{"formula": "HfSc5Rh4In6", "sg": "Amm2", "xc": "OFR2", "remark": "doubtful: it includes the strain energy of another functional's geometry", "mixing energy relative to Hf3Rh2In3 and Sc3Rh2In3 in the P-62m structure [meV atom⁻¹]": -2.688}